First-principles data

1. reaction Rh(MeCp)* → Rh(cyclo[C(CH2)CHCHCHCH])* + H* on Rh(211) precovered with 5.6 O per nm², surface cell area 1.07 nm²: RPBE//rev-vdW-DF2 (remark: the search may have missed a lower arrangement of the layer) forward activation barrier from the adsorbed reactant 1.00 eV, E_a,rev (from separately adsorbed products) 0.95 eV
2. IrCl3* → IrCl2* + Cl* on Ir(111) precovered with 7.8 Si/nm², surface cell area 1.03 nm²: rev-vdW-DF2 (remark: this method missed its lab check on clean surfaces' barriers; the surface itself rearranges; a pose with a barely broken bond is lower; an adsorbed state may be short-lived; it may split as it lands) forward activation barrier from the adsorbed reactant 0.15 eV
3. the reaction Si2H6* → 2 SiH3* on Ru(10-15) precovered with 5.9 Si per nm², 1.35 nm² cell: r²SCAN+rVV10//rev-vdW-DF2 (remark: the same calculation in rev-vdW-DF2 missed its lab check on clean surfaces' barriers; an adsorbate has partly split; an adsorbed state may be short-lived; it may split as it lands) forward activation barrier from the adsorbed reactant 0.23 eV
4. Al(CH3)2Cl* dissociation to Al(CH3)2* and Cl* on the Al/Ni-terminated NiAl(110) surface at a preadsorbed CH2CHCH2 coverage of 3.2 nm⁻², surface cell area 0.94 nm²: RPBE//rev-vdW-DF2 (remark: the saddle has no imaginary mode on a rigid slab; the reactant is unbound in this method, so this means little) forward activation barrier from the adsorbed reactant 0.69 eV
5. the reaction CH3OH* → CH3O* + H* on Mo(321) precovered with 10.8 F per nm², 1.11 nm² cell: rev-vdW-DF2 (remark: this method missed its lab check on clean surfaces' barriers) forward activation barrier from the adsorbed reactant 0.57 eV, E_a,rev (from separately adsorbed products) 1.44 eV, TS energy shift, covered minus clean surface, gas-referenced 0.67 eV